According to DFT (PBEsol), the neutral As vacancy in AsLa2Se [Pmmn] (32-atom cell, from the pure elements) has an E_f of 3.9 eV. At the r2SCAN meta-GGA level, a neutral Pd self-interstitial in Bi2Pd3S2 [I213] (28-atom cell, from the pure elements) shows an E_f of 0.6 eV. According to r2SCAN meta-GGA, the neutral U vacancy in AuCu3-type Pb3U (32-atom cell, U-rich) (remark: not the ground state) has an E_f of -1.9 eV. According to DFT (PBEsol), a neutral Zn vacancy (site 5 of 5) in MgZn5S5Se [P3m1] (36-atom cell, from the pure elements) has an E_f of 4.2 eV. At the PET-OMat-S (machine-learned potential) level, the neutral Ba vacancy (15-fold site) in Ba6Mg7 [R-3m] (26-atom cell, Mg-rich) shows an E_f of 0.7 eV. According to PET-OMat-S (machine-learned potential), the neutral Se vacancy (next to 2 Mo and 1 Sn) in MoSe4Sn [Cm] (36-atom cell, from the pure elements) (remark: doubtful: it includes the strain energy of another functional's geometry) has an E_f of 1.5 eV. According to DFT (PBEsol), neutral antisite Hf on the Ni sublattice in AlHf4Ni [I422] (24-atom cell, from the pure elements) has an E_f of 1.9 eV. According to PBEsol+D3(BJ), a neutral Ga vacancy (site 1 of 7) in InGa7Te2Se6 [P1] (32-atom cell, from the pure elements) (remark: doubtful: it includes the strain energy of another functional's geometry) has an E_f of 2.8 eV. According to r2SCAN+rVV10, the neutral Ni vacancy in AlNiRuTi [F-43m] (32-atom cell, from the pure elements) has an E_f of 1.5 eV. According to r2SCAN meta-GGA, the neutral As vacancy in ordered In0.2Al0.8P0.8As0.2 [R3m] (40-atom cell, from the pure elements) has an E_f of 4.4 eV. At the MACE-MPA-0 (machine-learned potential) level, neutral antisite Pd on the Pt sublattice in Cu3Pd3Pt [R-3] (28-atom cell, from the pure elements) shows an E_f of 0.1 eV. According to HSE06 hybrid DFT, a neutral Si-on-Ge antisite (site 2 of 2) in SnSiGe2 [Pmc21] (32-atom cell, from the pure elements) has an E_f of 0.1 eV. At the rev-vdW-DF2 level, the neutral Rh vacancy (5-fold site) in LaP2Rh2 [P4/nmm] (40-atom cell, from the pure elements) (remark: doubtful: it includes the strain energy of another functional's geometry) shows an E_f of 2.1 eV. According to r2SCAN+D3(BJ), neutral antisite Ti on the Rh sublattice in GeRh4TiZn2 [P4/mmm] (32-atom cell, from the pure elements) has an E_f of 1.6 eV. At the MACE-MPA-0 (machine-learned potential) level, a neutral C interstitial in Hf6NbC7 [R-3m] (42-atom cell, from the pure elements) shows an E_f of 3.9 eV. According to r2SCAN meta-GGA, a neutral Ge self-interstitial in Ge2MgSrZn2 [P-3m1] (24-atom cell, from the pure elements) (remark: doubtful) has an E_f of 2.2 eV.